Computed values

compound; symmetry; method; remark; result
P-4m2 AlInAs2(112) [zincblende (110)] on R-3 Ba2BiSbO6(11-20); -; r2SCAN+rVV10 with HSE06 band edges; this method missed its lab check; conduction offset (film less substrate) -0.25 eV
Co2Rh4Ir5 intermetallic; C2/m; DFT (r2SCAN); -; field gradient's asymmetry (Co) 0.19